Calculated properties

Si(111), with one H on each top Si atom, etch step Cl2(g) → Cl (on a further Si) + Cl (on a further Si), with the surface's Si-Si and Si-Si and Si-H parted (the first reaction of Cl2 near the Si-Si back bond of (*Si)2SiCl2; once the site has reacted with 1 HCl), 1.15 nm² cell | HSE06-D3(BJ)//r2SCAN+rVV10 (remark: not checked against measurements) | initial-state adsorption energy E_ads (negative values indicate binding): -0.27 eV | reaction energy relative to the separated reactants: -0.97 eV
hydroxylated (101) surface of α-cristobalite SiO₂, 4.9 OH nm⁻², all single silanols, reaction O-H* + InMe3 → O-InMe2* + CH4 (first ligand exchange), 1.63 nm² cell | rev-vdW-DF2//r2SCAN+rVV10 (remark: not checked against measurements) | binding energy before reaction (negative if bound): -0.69 eV | energy change on going from the separated reactants to the separated products: -1.77 eV | energy of the adsorbed products relative to the separated reactants, before desorption: -1.90 eV | ΔE_des of the gaseous product: 0.14 eV
Si₀.₅Ge₀.₅(100) 2×1 with a single H bonded to each dimer atom, etch step (*Ge)2Ge(OH)2 + H2O(g) → (*Ge)Ge(OH)3 + *GeH (H2O breaking the Ge-Ge back bond; once the site has reacted with 1 H2O), 1.22 nm² cell | r2SCAN+rVV10 (remark: not checked against measurements; one random arrangement of the alloy) | initial-state adsorption energy E_ads (negative values indicate binding): -0.50 eV | reaction energy relative to the separated reactants: 0.15 eV